rev-vdW-DF2 gives an ordered monolayer of the phosphonic acid C6H2F5O3P (R-PO(OH)2 → RPO3H* + ½ H2, R = pentafluorophenyl) on Ir(111) (clean surface) (remark: this kind of calculation missed its lab check) an optimal packing density among 2.62, 3.14 and 3.93 (lowest energy per molecule) of 3.93 molecules/nm². BEEF-vdW on rev-vdW-DF2 geometries gives an ordered monolayer of the carboxylic acid C12H22O2 (R-COOH → RCOO* + H*, R = undec-10-enyl, H* on a surface anion) on clean (001) surface of monoclinic WO3 (remark: this kind of calculation missed its lab check; at one density or more, protons moved, so the layer isn't quite the equation's product) an optimal packing density in terms of energy per molecule, comparing 1.84 and 3.69 of 3.69 molecules/nm². BEEF-vdW on rev-vdW-DF2 geometries gives an ordered monolayer of the amine C4H11N (R-NH2 → RNH2*, R = butyl) on adsorbate-free RuO2(110) (remark: this kind of calculation missed its lab check; r2SCAN+rVV10's magnetism here may be an artefact; at one density or more, without spin, though the layer may be magnetic) an optimal packing density among 2.55, 3.4 and 5.1 (lowest energy per molecule) of 2.55 molecules/nm². BEEF-vdW on rev-vdW-DF2 geometries predicts that an ordered monolayer of the alcohol C8H18O (R-OH → RO* + H*, R = octyl, H* on a surface anion) on uncovered (10-10) surface of hexagonal wurtzite-type ZnO (remark: this kind of calculation missed its lab check; at one density or more, protons moved, so the layer isn't quite the equation's product) has an optimal packing density among 2.98, 3.98 and 4.47 (lowest energy per molecule) of 3.98 molecules/nm². r2SCAN+rVV10 on rev-vdW-DF2 geometries predicts that an ordered monolayer of the alkyne C10H18 (R-C≡CH → RCC* + ½ H2, R = octyl) on Ag(111) (clean surface) (remark: this kind of calculation missed its lab check) has an optimal packing density among 3.97, 4.63 and 5.56 (lowest energy per molecule) of 4.63 molecules/nm². BEEF-vdW on rev-vdW-DF2 geometries predicts that an ordered monolayer of the thiol C8H18S (R-SH → RS* + ½ H2, R = octyl) on bare WC(0001), ending in W (remark: this kind of calculation missed its lab check) has an optimal packing density among 3.9, 4.55 and 5.47 (lowest energy per molecule) of 3.90 molecules/nm². rev-vdW-DF2 predicts that an ordered monolayer of the sulfonic acid C6H6O3S (R-SO3H → RSO3* + ½ H2, R = phenyl) on Ni(111) (clean surface) (remark: this kind of calculation missed its lab check) has an optimal packing density among 3.21, 3.85 and 4.81 (lowest energy per molecule) of 3.21 molecules/nm². BEEF-vdW on rev-vdW-DF2 geometries gives an ordered monolayer of the alcohol C12H26O (R-OH → RO* + ½ H2, R = dodecyl) on Au(111) (clean surface) (remark: this kind of calculation missed its lab check; without the herringbone reconstruction) an optimal packing density among 3.92, 4.58 and 5.49 (lowest energy per molecule) of 4.58 molecules/nm². r2SCAN+rVV10 on rev-vdW-DF2 geometries predicts that an ordered monolayer of the thiol C11H22S (R-SH → RS* + H*, R = undec-10-enyl, H* on a surface anion) on clean (001) surface of monoclinic HfO2 (remark: this kind of calculation missed its lab check; at one density or more, includes a rearrangement of the surface) has an optimal packing density in terms of energy per molecule, comparing 2.53 and 3.79 of 2.53 molecules/nm². r2SCAN+rVV10 on rev-vdW-DF2 geometries gives an ordered monolayer of the carboxylic acid C5H10O2 (R-COOH → RCOO* + H*, R = butyl, H* on a surface anion) on pristine α-Al2O3(1-102) (remark: this kind of calculation missed its lab check) an optimal packing density in terms of energy per molecule, comparing 2.74 and 4.11 of 4.11 molecules/nm². r2SCAN+rVV10 on rev-vdW-DF2 geometries predicts that an ordered monolayer of the carboxylic acid C9H18O2 (R-COOH → RCOO* + ½ H2, R = octyl) on adsorbate-free RuAl(110) (remark: this kind of calculation missed its lab check; r2SCAN+rVV10's magnetism here may be an artefact) has an optimal packing density among 3.19, 3.99 and 5.32 (lowest energy per molecule) of 5.32 molecules/nm². optB88-vdW on rev-vdW-DF2 geometries gives an ordered monolayer of the carboxylic acid C13H23F3O2 (R-COOH → RCOO* + H*, R = 12,12,12-trifluorododecyl, H* on a surface anion) on bare rutile SnO2(110) (remark: this kind of calculation missed its lab check; sensitive to the slab's thickness; at one density or more, not every molecule is bonded to the surface; at one density or more, protons moved, so the layer isn't quite the equation's product) an optimal packing density among 2.33, 3.11 and 4.66 (lowest energy per molecule) of 2.33 molecules/nm². BEEF-vdW on rev-vdW-DF2 geometries gives an ordered monolayer of the thiol C6H6S (R-SH → RS* + ½ H2, R = phenyl) on Nb(110) (clean surface) (remark: this kind of calculation missed its lab check; at one density or more, a ring has leant over, and binds through its carbons) an optimal packing density among 3.72, 4.34 and 5.21 (lowest energy per molecule) of 4.34 molecules/nm². optB88-vdW on rev-vdW-DF2 geometries predicts that an ordered monolayer of the amine C10H6F17N (R-NH2 → RNH2*, R = 1H,1H,2H,2H-perfluorodecyl) on bare Cu(110) (remark: this kind of calculation missed its lab check) has an optimal packing density among 2.79, 3.19 and 3.72 (lowest energy per molecule) of 3.72 molecules/nm². rev-vdW-DF2 gives an ordered monolayer of the phosphonic acid C8H19O3P (R-PO(OH)2 → RPO3H* + ½ H2, R = octyl) on Al(111) (clean surface) (remark: this kind of calculation missed its lab check) an optimal packing density among 3.63, 4.15 and 4.84 (lowest energy per molecule) of 3.63 molecules/nm². rev-vdW-DF2 gives an ordered monolayer of the carboxylic acid C11H5F17O2 (R-COOH → RCOO* + ½ H2, R = 1H,1H,2H,2H-perfluorodecyl) on Pd(111) (clean surface) (remark: this kind of calculation missed its lab check; r2SCAN+rVV10's magnetism here may be an artefact; at one density or more, without spin, though the layer may be magnetic) an optimal packing density among 2.54, 3.05 and 3.81 (lowest energy per molecule) of 3.05 molecules/nm².